Task: estimate the transition-state theory on optB88-vdW//r2SCAN+rVV10 (no better than guessing on published processes) result for the initial uptake of MoOF4 with no inhibitor on bare Mo(110) vs. AlN(0001) with every outermost Al atom capped, NH2:NH3 = 3:1 (precursor at 10 Pa) (remark: r2SCAN+rVV10 missed its lab check on sticking probabilities; first steps on ideal surfaces, not a film's selectivity; this approach missed its lab check on selectivity; uptake on AlN may be too low; uptake on Mo(110) may be too high).
Answer: log10 of the uptake rate ratio of Mo(110) to AlN at 250 °C 2.0, log10 of the uptake rate ratio of Mo(110) to AlN at 400 °C 2.4 and log10 of the uptake rate ratio of Mo(110) to AlN at 550 °C 2.5